Calculated properties

Compound, Space group, Functional, Remark, Result
tetragonal Hf2Ni2Al, P4/mbm, MACE-MPA-0 (machine-learned potential), -, elastic modulus C44 74.25 GPa; Γ-point frequency of the computational cell's topmost phonon branch 248.6 1/cm
NbWCr2N2, P4/nmm, MACE-MPA-0 (machine-learned potential), -, elastic modulus C44 74.38 GPa; Voigt-Reuss-Hill Poisson ratio ν_VRH 0.337; aggregate compressional wave velocity VP 6.278 km s⁻¹; transverse wave speed cT in a polycrystalline solid 3.114 km s⁻¹; Debye temperature (elastic) 468.1 K
trigonal Hg8Se3STe4, P3m1, PET-OMat-S (machine-learned potential), -, elastic modulus C44 10.33 GPa; Γ-point frequency of the computational cell's topmost phonon branch 224.2 1/cm; alloy formation enthalpy from the P3m1 parent compounds Hg2SeTe and Hg2STe -0.261 meV/atom
tetragonal MgSn3O4, I4mm, SevenNet-0+D3(BJ) (machine-learned potential), -, elastic modulus C44 3.42 GPa; Voigt-Reuss-Hill Poisson ratio ν_VRH 0.293
tetragonal In3P2As, I-4m2, PET-OMat-S (machine-learned potential), -, "elastic modulus C44 38.60 GPa; Voigt-Reuss-Hill Poisson ratio ν_VRH 0.272; hardness (Vickers, empirical estimate) 4.387 GPa; aggregate compressional wave velocity VP 4.373 km s⁻¹; transverse wave speed cT in a polycrystalline solid 2.448 km s⁻¹; Debye temperature (elastic) 268.9 K"
tetragonal Ba3Sr3Pb2O2, P-4m2, GGA-PBE, doubtful, elastic modulus C44 29.39 GPa; Voigt-Reuss-Hill Poisson ratio ν_VRH 0.206
Cd2Zn2S3Te, P3m1, Stillinger-Weber (force field), -, elastic modulus C44 28.81 GPa; Voigt-Reuss-Hill Poisson ratio ν_VRH 0.314; aggregate compressional wave velocity VP 5.073 km s⁻¹; transverse wave speed cT in a polycrystalline solid 2.640 km s⁻¹; Debye temperature (elastic) 304.0 K
rhombohedral Mg3ZnSn2Si2O12, R3, MACE-MPA-0+D3(BJ) (machine-learned potential), -, elastic modulus C44 53.57 GPa; Γ-point frequency of the computational cell's topmost phonon branch 743.1 1/cm; alloy formation enthalpy from the R3 parent compounds Zn2SnSiO6 and Mg2SnSiO6 -1.807 meV/atom; Voigt-Reuss-Hill Poisson ratio ν_VRH 0.296; aggregate compressional wave velocity VP 7.205 km s⁻¹; transverse wave speed cT in a polycrystalline solid 3.878 km s⁻¹